* α-cristobalite SiO2(101) at a hydroxyl coverage of 4.9 nm⁻² (one OH per silanol Si), reaction O-H* + SiH2I2 → O-SiHI2* + H2 (first ligand exchange), 1.63 nm² supercell: r2SCAN+rVV10 (remark: charges from the smooth valence density) atoms-in-molecules (Bader) charge on the reacting oxygen in the activated complex -1.55 e, atoms-in-molecules (Bader) charge on the reacting silicon in the activated complex 2.45 e